Calculated properties

Within r2SCAN, Rh3Zn2Al(010) surface (space group Cmmm) (thickness t = 18.9 Å) is found to have a work function Φ of 4.83 eV.